Ge2Si2C [Imm2] was studied in r²SCAN, where its maximum first-shell bond length around germanium equals 2.374 Å.

Within HSE06, triclinic Sn₃Mg₄GeAs₈ [P1] (-1% uniaxial strain along [001]) is found to have a maximum first-shell bond length around germanium of 2.448 Å and an average transverse strain of 0.300 %.

Within HSE06, wurtzite-stannite Cu2HgGeS4 [Pmn21] (+2.25% biaxial strain in the (010) plane) is found to have a maximum first-shell bond length around germanium of 2.256 Å and a strain component in the direction normal to (010) of -1.903 %.

orthorhombic Ge₅Si₄C [Imm2] (+3% biaxial strain in the (001) plane) was studied in r²SCAN, where its maximum first-shell bond length around germanium equals 2.426 Å and its strain component in the direction normal to (001) equals -2.195 %.

Within r2SCAN+D3(BJ), monoclinic PdGeSe₄ [P2/m] (+1% biaxial strain in the (100) plane) is found to have a maximum first-shell bond length around germanium of 2.566 Å and a strain component in the direction normal to (100) of -1.350 %.

Cu2GeTe3 [Imm2] (+0.5% uniaxial strain along [001]) was studied in r²SCAN, where its maximum first-shell bond length around germanium equals 2.713 Å.

Cs3AuGe4 [Pmmn] (-1.2% biaxial strain in the (001) plane) was studied in r²SCAN, where its maximum first-shell bond length around germanium equals 2.738 Å and its strain component in the direction normal to (001) equals 0.325 %.

Within r²SCAN, SnGe5 [Cm] (at 2 GPa) is found to have a maximum first-shell bond length around germanium of 2.605 Å.

Within r²SCAN, orthorhombic Ni₃RuGe₂Si₂ [Amm2] (-2% uniaxial strain along [010]) is found to have a maximum first-shell bond length around germanium of 2.774 Å and an average transverse strain of 0.948 %.

ZrTi3Co2Ni2Ge4 [Pm] (at 4.5 GPa) was studied in r²SCAN, where its maximum first-shell bond length around germanium equals 2.735 Å and its volume change equals -2.471 %.

orthorhombic PtTiGe₂ [Pmc2₁] was studied in PBEsol, where its maximum first-shell bond length around germanium equals 2.875 Å.

C54 TiGe₂ [Fddd] (-0.5% biaxial strain in the (010) plane) was studied in r²SCAN, where its maximum first-shell bond length around germanium equals 2.915 Å and its strain component in the direction normal to (010) equals 0.131 %.

orthorhombic C₄H₆N₂Te₂Ge [Pmmn] (at 2 GPa) was studied in r2SCAN+D3(BJ), where its maximum first-shell bond length around germanium equals 1.918 Å and its volume change equals -15.81 %.

Within r²SCAN, LaNi2Ge [Cmcm] (-0.8% biaxial strain in the (001) plane) is found to have a maximum first-shell bond length around germanium of 2.447 Å and a strain component in the direction normal to (001) of 0.891 %.

Within r²SCAN, orthorhombic Cu₂GeS₃ [Imm2] (+1.5% biaxial strain in the (100) plane) is found to have a maximum first-shell bond length around germanium of 2.361 Å and a strain component in the direction normal to (100) of -1.296 %.

orthorhombic ZrAl₄GeS₁₀ [Amm2] (-1% biaxial strain in the (100) plane) was studied in r²SCAN, where its maximum first-shell bond length around germanium equals 2.575 Å and its strain component in the direction normal to (100) equals 0.837 %.

Within HSE06+D3, monoclinic SnGeS₂Se₂ [Cm] (+2% biaxial strain in the (100) plane) is found to have a maximum first-shell bond length around germanium of 2.567 Å and a strain component in the direction normal to (100) of -1.422 %.

orthorhombic Ni₂Ge₃Si [Aem2] (at 1.5 GPa) was studied in r²SCAN, where its maximum first-shell bond length around germanium equals 3.114 Å and its volume change equals -1.123 %.

orthorhombic Ba₃Ge₄ [Immm] (at 3 GPa) was studied in r²SCAN, where its maximum first-shell bond length around germanium equals 2.531 Å and its volume change equals -6.597 %.

Within r²SCAN, monoclinic Sn₂Ge₅Se₃Te₄ [Cm] (+2% biaxial strain in the (100) plane) is found to have a maximum first-shell bond length around germanium of 3.684 Å and a strain component in the direction normal to (100) of -0.131 %.

Sr2Ca2SiGe [Imma] (-3% biaxial strain in the (001) plane) was studied in HSE06, where its maximum first-shell bond length around germanium equals 3.184 Å and its strain component in the direction normal to (001) equals 2.389 %.

monoclinic Rh₅Ge [C2/m] (-1.5% biaxial strain in the (001) plane) was studied in r²SCAN, where its maximum first-shell bond length around germanium equals 2.695 Å and its strain component in the direction normal to (001) equals 1.114 %.

La3Ru2Ge3 [C2/m] (+2% biaxial strain in the (010) plane) was studied in r²SCAN, where its maximum first-shell bond length around germanium equals 3.822 Å and its strain component in the direction normal to (010) equals -0.643 %.

orthorhombic Pt₄Pd₂Ge₃ [Amm2] (+2% uniaxial strain along [010]) was studied in r²SCAN, where its maximum first-shell bond length around germanium equals 2.855 Å and its average transverse strain equals -0.773 %.